Simulation summary

r2SCAN+U+rVV10 run on PbFe5(HSO4)7(SO4)5 in P1 finished: net moment = 0.07 μB/atom
r2SCAN+rVV10 run on Ra2P2S6 in No. 157, spin-paired calculation finished: energy of formation = -1.35 eV/atom
DFT-r2SCAN run on EuCuSnGe24Si32P5 in P1 finished: shear modulus = 55 GPa, Young's modulus = 134 GPa
DFT-r2SCAN run on CF-type CaAl2O4(111) surface finished: surface energy = 1.66 J/m2
DFT-r2SCAN run on ScHf8TiN12 in No. 2 finished: calculated band gap = 0.00 eV
DFT-r2SCAN run on Th8Zn5Ga3Si10(001) surface in No. 38 (remark: on the first side of (001), next to Si and Th) finished: barrier to splitting adsorbed H2 in r2SCAN = 0.36 eV, barrier to splitting gaseous H2 in r2SCAN = 0.23 eV, energy of H2's fragments side by side in r2SCAN = 0.07 eV, transition-state energy for splitting H2 in r2SCAN = 0.23 eV
r2SCAN+rVV10 run on GdCuHg10Se4S8 in No. 1 finished: density = 7.39 g/cm³, energy above competing phases = 89 meV/atom, cohesive energy = 2.52 eV/atom
r2SCAN+U run on Ba4Sr2Mg2MnTiMo2O18 in Immm finished: bulk modulus = 145 GPa
r2SCAN+U run on Li3NiFeSc3O8 in No. 166 finished: shear modulus = 79 GPa, Young's modulus = 197 GPa
r2SCANh run on Pt35GeS36 in No. 25 finished: energy of formation = -0.60 eV/atom
r2SCAN+rVV10 run on kesterite Cu2BeSnSe4 finished: volume = 21.3 Å³/atom
DFT-r2SCAN run on CsPd4Se2Cl4 in No. 121 finished: calculated band gap = 0.00 eV